Within PBEsol, CaFeOSe in P21 is found to have a B_0 of 66 GPa.
intermetallic ZrNi₆Al in P4/mmm was studied in PBEsol, where its B_0 equals 198 GPa.
ordered Zn₀.₄Hg₀.₆S₀.₂Te₀.₈ in Cm was studied in PBEsol, where its B_0 equals 47 GPa.
LuCuGe (lutetium copper germanide) in P6₃mc was studied in HSE06, where its B_0 equals 97 GPa.
Within PBEsol, Ta2IrCo5 in Amm2 is found to have a B_0 of 287 GPa.
Within PBEsol, Sr₂CdO₃ (strontium cadmium oxide) in Imm2 is found to have a B_0 of 99 GPa.
Within PBEsol, intermetallic MgTi₂Zr in P4mm is found to have a B_0 of 81 GPa.
Within PET-OMat-S+D3(BJ) (machine-learned potential), Mg₂ZnCd₃S₂Se₄ in P1 is found to have a B_0 of 55 GPa.
Within PET-OMat-S (machine-learned potential), ordered In₀.₅Al₀.₅S in I4/mcm is found to have a B_0 of 31 GPa.
Within PET-OMat-S (machine-learned potential), TaNbMo2P4 in Amm2 is found to have a B_0 of 195 GPa.
Within PET-OMat-S (machine-learned potential), Mo₃B₄ (molybdenum boride) in Immm is found to have a B_0 of 294 GPa.
TiV₂CN₂ in P3̄m1 was studied in PET-OMAD-S (machine-learned potential), where its B_0 equals 270 GPa.
Ba₂CuAuO₄ (barium copper gold oxide) in P4/mmm was studied in HSE06, where its B_0 equals 41 GPa.
Within PET-OMat-S (machine-learned potential), Ti₃Ge (titanium germanide) in I4/mmm is found to have a B_0 of 114 GPa.
V₂CSn MAX phase was studied in HSE06, where its B_0 equals 151 GPa.
Within MACE-MPA-0 (machine-learned potential), ordered Ba₀.₂₅Ca₀.₇₅AgSn in C2 is found to have a B_0 of 38 GPa.
Within PBEsol, GeHfN₂O in Cm is found to have a B_0 of 118 GPa.
intermetallic Y₃Pd₂Al in P4/mmm was studied in PET-OMat-S (machine-learned potential), where its B_0 equals 77 GPa.
strontium hexafluoroplumbate(IV) in R3̄ was studied in SevenNet-l3i5 (machine-learned potential), where its B_0 equals 27 GPa.
Within vdW-DF-cx, MgZn₂F₆ (magnesium zinc fluoride) in P3̄1m is found to have a B_0 of 97 GPa.
Within PBEsol, Ba₆TiO₈ (barium titanium oxide) in Fm3̄m is found to have a B_0 of 85 GPa.
Within PBEsol, intermetallic Sr₂MgGa₇ in C222 is found to have a B_0 of 53 GPa.
Within PET-OMat-S (machine-learned potential), Cu₂HgSiSSe₃ in Cm is found to have a B_0 of 61 GPa.
Ca₄Rh₂NiPdZn₂ in Cm was studied in SevenNet-0 (machine-learned potential), where its B_0 equals 68 GPa.